Task: estimate the PBEsol ΔSCF on r2SCAN+rVV10 geometries result for a Si atom (in Cl2HSi; bonded to H and 2 Cl, and to O of the surface) of reacted SiHCl3 (split into Cl2HSi (on O) and Cl (on Al)) on F-terminated amorphous Al2O3 (7.2 F nm⁻²) (coverage = 0.90/nm2) (remark: not checked against measurements; one small patch, and a learned potential made the glass; the surface is metastable, as it has a lower form; other products may be lower).
Answer: Si 2p3/2 core-electron binding energy shift (ΔCEBE) from Si attached to H and 3 Cl in gaseous SiHCl3 -0.54 eV

Q: What does HSE06 ΔSCF on r2SCAN+rVV10 geometries give for a Si atom (in C4H12NO3Si; bonded to H, O and N, and to O of the surface) of the adsorbed product of the step O-SiH2(NEt2)* + O3 → O-SiH(NEt2)(OOOH)* (earlier: SiH2(NEt2)2 binds at O-H and loses NEt2 as HNEt2) on α-cristobalite SiO2(101) with 4.9 single silanols per nm² (coverage 0.61 per nm²) (remark: not checked against measurements; the product may have lower forms)?
A: The Si 2p3/2 XPS binding-energy shift referenced to Si bonded to 2 H and 2 N in gaseous H2Si[N(C2H5)2]2 is 1.81 eV.